Simulation summary

CH3C(CH3)NCCH3 adsorbed on Al-terminated NiAl(100); rev-vdW-DF2; shortest bond from adsorbate C to surface Al: 2.03 Å; shortest bond from adsorbate N to surface Al: 1.94 Å; C-C bond length within the adsorbate: 1.52 Å; longest C-N bond length within the adsorbate: 1.47 Å